First-principles data

Formula, Symmetry, Case, Theory, Remark, Result
NbRh2Al, P4/mmm, "neutral missing aluminum atom (V_Al), 32-atom supercell", r2SCAN, -, average DOS within approximately ±0.4 eV of the Fermi level 0.618 states/eV per atom
Sc2InN3, Pmmm, "neutral scandium antisite on the indium site (Sc_In), 48-atom supercell, referenced to the pure elements", r2SCAN+D3(BJ)-ATM, -, defect formation energy -4.8 eV
La2STe2, Cmc21, "antimony on the tellurium site (Sb_Te) (10-fold site), 1 of 12 replaced", PBEsol, -, calculated ε(lowest unoccupied) − ε(highest occupied) 0.269 eV
Ti2Co3Cu3, Fmmm, -, EAM (force field), doubtful: it relaxed to a cell whose proportions differ from the given one's by over 8%, GH 41.65 GPa; VRH Young's modulus 112.0 GPa; frequency of the highest optical mode at Γ in the computed cell 327.7 cm-1; formation energy referenced to the Pm-3m phases of TiCu3 and TiCo3 5.855 meV/atom; Poisson's ratio νH in the Hill approximation 0.344; polycrystalline P-wave velocity 4.838 km s⁻¹
Zr5Pb3Se, P63/mcm, "sulfur on the selenium site (S_Se), 1 of 4 replaced", MS1, doubtful: it includes the strain energy of another functional's geometry, ΔE_sub -0.7 eV
MgYNi2Ga2, P-3m1, "(10-10) surface, 3.6 Å film", PBEsol, -, electron work function 4.3 eV
Ta6Nb6PdPt3, R3, -, PBEsol, -, volume 17 Å3/atom
KNa2YCl6, R3, "oxygen on the chlorine site (O_Cl) (site 1 of 2), 1 of 18 replaced", r2SCAN, doubtful, calculated largest gap near EF 3.807 eV